First-principles data

Ba2TbO3Cl (space group P4/nmm) / r2SCAN / mn* parallel to the (001) plane: 0.55 m0 / me* along c: 4.9 m0
Rb2LiPS4 (space group P-1) / r2SCAN+rVV10 / conduction-band effective mass along b: 0.58 m0 / electron effective mass me* at 4° to [10−1]: 5.4 m0 / electron effective mass me* at 28° to [1−11]: 7.7 m0
potassium sodium rhenium oxide (K3Na2ReO6) (space group C2/m) / r2SCAN / effective mass of electrons at an angle of 8° to the normal of the (100) plane: 1.4 m0 / conduction-band effective mass along b: 1.6 m0 / electron effective mass at 8° from the c axis: 2.3 m0
lutetium osmium hydride (LuOsH5) (space group Cmcm) / r2SCAN / me* along c: 0.32 m0 / conduction-band effective mass along b: 1.0 m0 / effective electron mass in the a direction: 2.8 m0
silver palladium chloride (Ag2PdCl6) (space group Pnnm) / r2SCAN / effective electron mass in the a direction: 2.5 m0 / conduction-band effective mass along b: 6.3 m0 / me* along c: 9.0 m0
KIrCl6 (space group C2/c) / r2SCAN+rVV10 / electron effective mass at 20° from the c axis: 8.4 m0 / conduction-band effective mass along b: 9.9 m0 / effective mass of electrons at an angle of 20° to the normal of the (100) plane: 12 m0
silver indium fluoride (Ag5InF8) (space group I-4) / r2SCAN / mn* parallel to the (001) plane: 0.43 m0 / me* along c: 0.41 m0
barium palladium molybdenum oxide (BaPdMoO6) (space group P312) / r2SCAN / mn* parallel to the (001) plane: 2.3 m0